First-principles data

With r2SCAN+U+rVV10, we obtain for monoclinic RbZnFe2Br8 [C2/m] a formation energy of -0.9 eV per atom.
With r2SCAN, we obtain for monoclinic Ba4In3 [C2/c] a states at the Fermi level per eV per atom of its element (Ba 5d) of 0.77, a states at the Fermi level per eV per atom of its element (In 5s) of 0.040 and a states at the Fermi level per eV per atom of its element (In 5p) of 0.74.
With r2SCAN, we obtain for orthorhombic Ca6Cu2Ga [Immm] a plasma frequency of 2.31 eV, a rms Fermi velocity of 3.07 ×10⁵ m/s, a resistivity times mean free path of 32.5 ×10⁻¹⁶ Ω m², a lowest plasma frequency of 1.73 eV, a highest plasma frequency of 3.07 eV and a resistivity times mean free path along best axis of 21.0 ×10⁻¹⁶ Ω m².
Calculations on YCoRu2Ga4 [R-3m] with r2SCAN yield a states at the Fermi level of 0.49 per eV per atom.
Calculations on rhombohedral Hf2CrCo3 [R-3m] with r2SCAN yield a colour CIELAB (L*) of 82, a colour CIELAB (a*) of 1, a colour CIELAB (b*) of 1 and a colour CIELAB (C*) of 2.
With r2SCAN, we obtain for YPd2In [P63/mmc] a colour CIELAB (L*) of 71, a colour CIELAB (a*) of 11, a colour CIELAB (b*) of 5 and a colour CIELAB (C*) of 13.
Calculations on monoclinic C10H14 [P2_1/c] with r2SCAN+rVV10 yield a formation energy of 0.0 eV per atom.
Calculations on trigonal Tl2Zr(AsO4)2 [P-3] with r2SCAN yield an elastic constant (C11) of 62.4 GPa, an elastic constant (C12) of 14.1 GPa, an elastic constant (C13) of 38.3 GPa, an elastic constant (C33) of 81.7 GPa, an elastic constant (C44) of 3.5 GPa and an elastic constant (C14) of -0.3 GPa.
With r2SCAN+rVV10, we obtain for monoclinic C8H24Cl2S2Sb2Sn [P2_1/c] a mean Bader basin volume (Sn) of 14.8 Å³, a mean Bader basin volume (C) of 13.0 Å³, a mean Bader basin volume (Sb) of 18.0 Å³, a mean Bader basin volume (H) of 6.4 Å³, a mean Bader basin volume (S) of 33.0 Å³ and a mean Bader basin volume (Cl) of 31.7 Å³.
With r2SCAN, we obtain for monoclinic HoSbO4 [P2_1/c] a formation energy of -2.7 eV per atom.
Calculations on monoclinic AgVO2F2 [P2_1/m] with HSE06 yield a theoretical least direct gap of 2.64 eV and a theoretical band gap with spin-orbit coupling of 2.51 eV.
Calculations on tetragonal Ti2Si2AsSe [P4mm] with r2SCAN yield a nearest neighbours (Si–Si) of 2.46 Å, a nearest neighbours (Ti–As) of 2.61 Å and a nearest neighbours (Ti–Se) of 2.65 Å.